DFT results

r2SCAN molecular dynamics gives one impact of a neutral 25 eV H atom on single WS₂ sheet (incidence along the surface normal, lateral distance 0.49 Å to an S at the top and 1.42 Å to a W 1.6 Å below the top, slab temperature 0 K, at peak projectile force) (remark: the pseudopotentials make the closest collision's repulsion too low; one trajectory, not a mean) an instantaneous force on the projectile of 120.7 eV/Å, a d(projectile–nearest S) of 0.68 Å, a signed depth of the projectile from the uppermost host atom (positive downward) of -0.01 Å and an E_kin,proj of 0.30 eV.
r2SCAN molecular dynamics gives one impact of a neutral 50 eV Ar atom on clean (100) surface of TiN (incident at 55° from the normal, on a line that passes 1.00 Å from N at the top and 0.68 Å from Ti 0.2 Å below the top, slab at 0 K, at the moment of the greatest force on the projectile) (remark: one trajectory, not a mean) an instantaneous force on the projectile of 36.2 eV/Å, a d(projectile–nearest Ti) of 1.64 Å, a signed depth of the projectile from the uppermost host atom (positive downward) of -1.03 Å and an E_kin,proj of 23.01 eV.
r2SCAN molecular dynamics gives one impact of a neutral 50 eV Kr atom on Si(100)-(2×1), with one Cl on each dimer atom (incident along the normal, on a line that passes 1.91 Å from Si 1.2 Å below the top and 0.14 Å from Si 2.5 Å below the top, slab at 0 K, at the moment of the greatest force on the projectile) (remark: one trajectory, not a mean) an instantaneous force on the projectile of 37.5 eV/Å, a d(projectile–nearest Si) of 1.63 Å and an E_kin,proj of 23.40 eV.
r2SCAN molecular dynamics gives one impact of a neutral 25 eV He atom on clean W(100) surface (incidence along the surface normal, lateral distance 1.81 Å to one W at the top and 1.89 Å to another W at the top, slab temperature 0 K, at peak projectile force) (remark: one trajectory, not a mean) an instantaneous force on the projectile of 90.3 eV/Å, a d(projectile–nearest W) of 1.02 Å and a signed depth of the projectile from the uppermost host atom (positive downward) of 3.88 Å.
r2SCAN molecular dynamics gives one impact of a neutral 25 eV Ar atom on fluorinated monoclinic HfO₂(1̄11) at a coverage of 18.3 F nm⁻² (incident at 55° from the normal, on a line that passes 1.85 Å from F 1.2 Å above the top and 0.91 Å from F 0.9 Å above the top, slab at 0 K, at the moment of the greatest force on the projectile) (remark: one trajectory, not a mean) an instantaneous force on the projectile of 16.5 eV/Å, a d(projectile–nearest F) of 1.73 Å and a signed depth of the projectile from the uppermost host atom (positive downward) of -2.23 Å.
r2SCAN molecular dynamics gives one impact of a neutral 25 eV Cl atom on bare Ru(0001) (incident along the normal, on a line that passes 0.77 Å from Ru at the top and 1.30 Å from Ru 2.0 Å below the top, slab at 0 K, at the moment of the greatest force on the projectile) (remark: one trajectory, not a mean) an instantaneous force on the projectile of 66.8 eV/Å, a d(projectile–nearest Ru) of 1.47 Å, a signed depth of the projectile from the uppermost host atom (positive downward) of -1.10 Å and an E_kin,proj of 8.79 eV.